According to HSE06 hybrid DFT, polar orthorhombic (Pca21) Hf₀.₂₅Zr₀.₇₅O₂ with La on 12.5% of the cation sites and compensating vacancies on 3.12% of the O sites (no applied stress, random alloy modelled by one Zr₂₁Hf₇La₄O₆₂ SQS, single-domain, axis convention: 1 the longest axis, 3 parallel to P on the fluorite-referenced branch) (remark: not checked against measurements; the polar phase is strongly distorted) has a piezoelectric strain coefficient d33 of -0.6 pm/V, a piezoelectric strain coefficient d31 of -2.6 pm/V, a piezoelectric strain coefficient d32 of -1.4 pm/V, a piezoelectric strain coefficient d15 of -0.6 pm/V, a piezoelectric strain coefficient d24 of 8.4 pm/V and a d33,f of a substrate-clamped film along the c axis of -1.62 pm/V.